Computed values

[PBE+D3(BJ)] CaMg2I6 in No. 12: volume = 35.4 Å³/atom
[DFT-r2SCAN] TaS2 (tantalum(IV) sulfide), substitutional Se on the S site (Se_{S}) in a sheet, 1 out of 24: density of states within about 0.4 eV of the Fermi level = 0.441 states/eV per atom
[DFT-PBEsol] YSc2N3 in No. 139: volume = 12.3 Å³/atom
[PET-OMAD-S (machine-learned potential)] Pd2TeSe3, 2D sheet: formation energy = -0.20 eV/atom
[DFT-r2SCAN] Sn3Ge3N8 in No. 174: lattice constant a = 8.443 Å, lattice constant c = 3.250 Å
[PET-OMat-S (machine-learned potential)] WMoGe2Si2 in No. 12 (remark: without LO-TO splitting): highest zone-center phonon = 372 cm-1
[DFT-PBEsol] Fe2VN3 (11-20) surface in No. 156, 4.5 Å thick (remark: doubtful): work function = 4.81 eV
[DFT-PBEsol] MgLiSn in No. 216: density of states within about 0.2 eV of the Fermi level = 0.428 states/eV per atom, mean Fermi velocity = 8.366 10⁵ m/s